Simulation summary

crystal	symmetry	case	method	net magnetization [Bohr magnetons per atom]
MgCoAs (magnesium cobalt arsenide)	Pnma	(110) facet, film thickness 10.1 Å	DFT-LDA	0.1
LuFeNO	P4/mmm	-	TM	1.0
Ru2Co3Ni2	Cm	-	DFT (PBEsol)	0.5
intermetallic U4PdPt3Au16	P-43m	-	DFT (PBEsol)	0.4
intermetallic Cr2Fe4AlGa	P-4m2	-	r2SCAN meta-GGA	1.9
LaFe2Si (lanthanum iron silicide)	R-3m	(11-20) facet, film thickness 8.1 Å	r²SCAN+rVV10	1.1
intermetallic Ti4VGa5	P4/mmm	(110) facet, film thickness 5.8 Å	DFT (PBEsol)	0.0
Al2VO5 (aluminum vanadium oxide)	Cmcm	(001) facet, film thickness 4.8 Å	r²SCAN+D3(BJ)-ATM	0.1
W2Mo2RuRhCo10	Imm2	-	DFT (PBEsol)	0.1
Zr2VS4Te2	Cm	-	rVV10	0.1
intermetallic Sc3RhCo2	P4/mmm	(101) facet, film thickness 11.8 Å	HSE06 hybrid DFT	0.2
LiAg3Ru2O6	C2/m	(010) surface, 4.4 Å film	HSE12	0.2
intermetallic Fe6CoPt2Ni	P4mm	-	r²SCAN+rVV10	2.1
FeZn2	I4/mmm	(110) surface, 9.1 Å film	DFT (PBEsol)	0.8
intermetallic Co3GaAlIn2	C2/m	-	DFT (PBEsol)	0.1
intermetallic Co6CuAg2Al6	Fmmm	-	DFT (PBEsol)	0.5